Simulation summary

formula & symmetry & case & method & atomic volume [Å3/atom] \\
\hline
Ag2 Cd1 S1 Sn1 Te3 & Cm, no. 8 & [010] axis strained uniaxially by -2% & r2SCAN+rVV10 & 30.5 \\